Calculated properties

Within r2SCAN+rVV10, the coincidence interface of Si-terminated CoSi2(111) with Ti(0001) (7:12 coincidence cell, rotation angle 10.9°, Ti strained by -2.2% and -2.2%) (remark: not checked against measurements; an idealized interface; the partner has distorted; the interface was relaxed in a higher electronic state; its electronic or magnetic state is unsure) is found to have a work of separation for cleavage within the CoSi2, with its interfacial layer left attached of 3.85 J/m^2.